{"compound": "a bilayer of α-In2Se3-type In2S3 (fourfold side up) on α-In2Se3-type In2S3 (fourfold side down) in AbBcA BaCcB stacking", "system": "at +2% biaxial strain, sites lettered from the bottom, anions in capitals", "method": "HSE06 on r2SCAN+rVV10 geometries", "remark": "not checked against measurements", "mean electrostatic potential at the upper layer's atoms minus the lower's [mV]": -21.1}
{"compound": "a parallel bilayer of MoSi2N4 in AbBcBbA BcCaCcB stacking", "system": "under a vertical pressure of 4 GPa, sites lettered from the bottom, anions in capitals", "method": "rev-vdW-DF2 with spin-orbit coupling", "remark": "not checked against measurements", "mean electrostatic potential at the upper layer's atoms minus the lower's [mV]": 248.8}